tetragonal Ba<sub>2</sub>Pd<sub>4</sub>Sn<sub>3</sub>Bi (P-4m2, No. 115), Cd<sub>Sn</sub> center (4-fold site), 1/9 substitution; r2SCAN meta-GGA; substitution energy E<sub>sub</sub>: 0.30 eV